Y₂Rb₂Te₃Se [P3m1, trigonal] by r²SCAN+rVV10 -> m* of holes parallel to the (001) plane 0.41 m₀
MoInSbO₆ [P4₂nm, tetragonal] by r²SCAN -> m* of holes parallel to the (001) plane 7.0 m₀, hole effective mass along the c axis 24 m₀
Mn₄OF₆ [P6₃mc, hexagonal] by r²SCAN+U -> m* of holes parallel to the (001) plane 10 m₀, hole effective mass along the c axis 5.6 m₀
C₁₆H₁₇NSi [P2₁/m, monoclinic] by r²SCAN+rVV10 -> hole mass along the b-axis 4.2 m₀, hole effective mass at 13° from [101] 7.8 m₀, hole effective mass at 21° from [10−1] 23 m₀
TlCs [Fddd, orthorhombic] by r²SCAN -> effective hole mass parallel to a 0.59 m₀, hole mass along the b-axis 2.5 m₀, hole effective mass along the c axis 14 m₀
VAg₅S₄Cl₂ [Amm2, orthorhombic] by r²SCAN -> hole mass along the b-axis 0.29 m₀, effective hole mass parallel to a 2.4 m₀, hole effective mass along the c axis 2.9 m₀
Ca₂CN₂I₂ [C2/m, monoclinic] by r²SCAN+rVV10 -> hole mass along the b-axis 0.35 m₀, valence-band hole effective mass at an angle of 14° to c 5.6 m₀, hole effective mass at 14 degrees from the direction perpendicular to the bc plane 14 m₀
MnCe₂O₂Te₂ [C2/m, monoclinic] by r²SCAN -> hole effective mass mh* at 24° from the (001) normal 14 m₀
TlPt2Se3 [P-3m1] by r²SCAN -> m* of holes parallel to the (001) plane 0.63 m₀, hole effective mass along the c axis 0.18 m₀
CsRb2BO3 [Pmmn] by r²SCAN -> effective hole mass parallel to a 8.6 m₀, hole mass along the b-axis 16 m₀, hole effective mass along the c axis 18 m₀
Sr2Ti7O16 [R-3] by r²SCAN -> m* of holes parallel to the (001) plane 2.8 m₀, hole effective mass along the c axis 5.2 m₀
Hf₂V₂O₁₂S [Cc, monoclinic] by r²SCAN -> hole effective mass along the c axis 2.1 m₀, hole mass along the b-axis 4.3 m₀